Calculated properties

TS(Si(CH$_{3}$)$_{4}$ + Cl → Si(CH$_{2}$)(CH$_{3}$)$_{3}$ + HCl, gas-phase abstraction), along the doublet reaction coordinate
functional: ωB97X-D3(BJ)
d(C–H) of the breaking bond: 1.39 Å
breaking-bond C-H MBO: 0.41
forming Cl–H bond length: 1.47 Å
Mayer bond order of the developing chlorine–hydrogen bond: 0.60

HF-mediated Si–O bond scission in the SiO$_{2}$ model cluster SiF$_{3}$-OSi(OH)$_{3}$ in water, 2 additional explicit water molecules, 1 M etchant, associative mechanism
functional: PBE0-D3(BJ)/SMD//B3LYP-D4
remark: this method missed its lab check
ΔG‡(25 °C, largest rise from reactants or any earlier minimum): 46.9 kJ/mol
decadic logarithm of the Eyring–Polanyi rate per bond in s⁻¹ at 25 °C with etchant at 1 mol dm⁻³: 4.6

As_Ga defect near the Al$_{2}$O$_{3}$/In$_{0.5}$Ga$_{0.5}$As(001) interface with cation termination, 3.1 Å into the In0.5Ga0.5As from interface 1, the upper cation-terminated (001) face of In0.5Ga0.5As against Al2O3, at a site bonded to 4 As, Fermi level at the VBM of In0.5Ga0.5As, against grey As and α-Ga
functional: HISS
remark: one site in one model; the defect moves or rebonds away from this site; a hybrid's energy for a metal is a doubtful reference; not checked against measurements
formation energy, charge state 0: 2.32 eV

amorphous InGaO_x (In/Ga = 1/5), O atom (bonded to 1 In and 2 Ga; 3.82 Å from the defect) at interstitial H (charge -1; as a hydroxyl; nearest metals Ga at 2.5 Å, Ga at 2.5 Å, Ga at 2.6 Å, Ga at 2.6 Å and Ga at 2.9 Å)
functional: r2SCAN
remark: such values missed their lab check; a learned potential made the glass; metals trap two of the electrons, and in HSE06 such forms are almost never as stable as charge +1; includes a lasting rearrangement of the glass
¹⁷O quadrupole coupling constant (C_Q): 6.03 MHz
EFG asymmetry parameter η: 0.13

α-Al$_{2}$O$_{3}$ [R$\bar{3}$c], nitrogen at the oxygen position, total magnetic moment 1 μB for q = +4 and 0 μB for q = +3
functional: r2SCAN
remark: it has rearranged away from the named sites; the same atoms are lower as another defect; an unsure charge correction; one charge would lose its carrier to a band; such barriers missed their lab check, and real ones can be far lower
hole capture barrier E$_{b}$ (classical, CCD, initial charge state q = +3): 0.76 eV

Ti at the coincidence interface of Ir(111) with Ti(0001), one solute atom per 1.02 nm², matched at 16:13 surface cells, rotated by 13.9°, Ti strained by 2.7% and 2.7%
functional: RPBE
remark: the same calculation in r2SCAN missed its lab check; an idealized interface, with no sites tried inside the Ti; the interface's composition is only metastable; the conductor would break within itself first
Rice-Wang change in work of separation per solute atom, solute on the Ir fracture surface (negative if embrittling): -0.43 eV

interstitial H near the interface of Si4O5N2 on Si(001), 1.3 Å into the Si from interface 1, bonded to 1 N at charge +1, bonded to 1 Si at charge -1
functional: HSE06
remark: one site in one model; its depth differs with its charge; this method missed its lab check
thermodynamic transition level ε(+1/-1) relative to the Si valence band maximum: 1.05 eV
(+1/-1) charge transition level below the CBM of Si: 0.08 eV
E(+1/-1) − E$_{V}$, with E$_{V}$ of amorphous Si$_{4}$O$_{5}$N$_{2}$: 3.55 eV
(+1/-1) charge transition level below the CBM of amorphous Si$_{4}$O$_{5}$N$_{2}$: 2.45 eV

thermal ALD of CoSi$_{2}$ on Si-terminated CoSi$_{2}$(111) using Co(iPr-amd)2 followed by SiH$_{4}$, doses: 10 Pa for 2 s then 100 Pa for 10 s, with 5 s purges, iPr-amd: N,N'-diisopropylacetamidinate
functional: a mean-field microkinetic model on optB88-vdW//rev-vdW-DF2 (worse than guessing on published processes)
remark: this model missed its lab check; growth from the precursor alone may be false; the precursor already loosens a ligand as it lands; the model has no sink for the precursor's carbon, so any that stays limits growth; saturation is unsure, as dense layers rebuild the surface; unlimited, CVD-like growth from an endless supply of gas, with solid Si3N4 favoured; the cycles swing, perhaps falsely, and their mean is taken
net growth per cycle (GPC) of Co at 300 °C: 1.0 atoms/nm²
net growth per cycle (GPC) of Si at 300 °C: 2.1 atoms/nm²

gaseous Nb(iPr)Cl4, name: tetrachloro(isopropyl)niobium
functional: ωB97M-V//ωB97X-D3(BJ)
C 2p character of the orbital vacated on vertical ionization: 46 %
Nb 4d character of the orbital vacated on vertical ionization: 21 %
Cl 3p character of the orbital vacated on vertical ionization: 15 %
H 1s character of the orbital vacated on vertical ionization: 13 %
rms radius of the orbital vacated by ionization without geometry relaxation: 2.0 Å

amorphous GaZnO_x (Ga/Zn = 1/1), Zn atom (with a share of the trapped electrons; neighbours O at 1.92, 2.22 and 2.30 Å; nearest metal Zn at 2.39 Å; 1.66 Å from the defect) at an O vacancy holding one H (charge -1; as H on metal; the missing O was bonded to 1 Ga and 3 Zn; nearest metals Zn at 1.7 Å, Ga at 1.7 Å, Zn at 1.8 Å, Zn at 2.1 Å and Zn at 3.7 Å)
functional: r2SCAN ΔSCF
remark: not checked against measurements; a learned potential made the glass; it may ionize in a larger cell; metals trap two of the electrons; without the cell's charged background, about 0.2 eV higher per unit of positive charge
Zn 2p XPS binding energy shift vs. the mean over Zn atoms in the defect-free film: -0.49 eV

isolated Ti(ads) at step B (triangular microfacet) of Pd(111)
functional: r2SCAN+rVV10
remark: this method missed its lab check on metal adatoms; the adatom is metastable, as it's lower once it enters or rearranges the surface; the slab's magnetism may be an artefact
E$_{ads}$(step foot) relative to the gas-phase atom (negative = exothermic): -6.821 eV

a single Na adatom on monolayer MoS2
functional: rev-vdW-DF2
remark: the same calculation in r2SCAN+rVV10 missed its lab check on barriers
surface migration energy by the hopping mechanism, easiest direction: 0.072 eV

AlN, pair made of beryllium at the aluminum position and an aluminum vacancy defect, charge -1, spin 3/2, about Cs symmetry, nucleus: Al with 4 N at 1.87 to 1.91 Å, 1.87 Å from the atom with the most spin, mean of 2 alike
functional: PBEsol on HSE06 geometries
remark: a state with opposed spins is lower; the ground state is unsure; the sign means little, as η is near 1
²⁷Al C$_{Q}$: 4.66 MHz

tetragonal O$_{3}$SrTi, pair made of sodium at the strontium position and a hydrogen interstitial, charge 0, C1 but nearly Cs symmetry, atom: the defect's H, with 1 O, 1 Na and 1 Sr as neighbours
functional: r2SCAN
remark: the perfect host has unstable modes in r2SCAN
H···O distance to the nearest acceptor that the O–H bond points toward: 2.24 Å
O···O distance to the nearest acceptor that the O–H bond points toward: 2.71 Å
∠O–H···O (nearest acceptor faced by O–H): 109 °

AlOs [Pm$\bar{3}$m], vacancy-mediated rhenium diffusion, Re_Os + V_Os start, lowest-energy pair with Re on the Al site, rich limits from the elemental phases or spontaneous vacancy formation, competing phases ignored
functional: r2SCAN
remark: this method missed its lab check; an upper bound; diffusion in real samples may be far faster
activation energy of diffusion with equilibrium vacancies, Os-rich: 4.20 eV
activation energy of diffusion with equilibrium vacancies, Al-rich: 3.31 eV

gaseous TiCl3(NCMe), name: (acetonitrile)trichlorotitanium
functional: ωB97M-V//ωB97X-D3(BJ)
remark: not checked against measurements
AEA (anion rearranges): 2.20 eV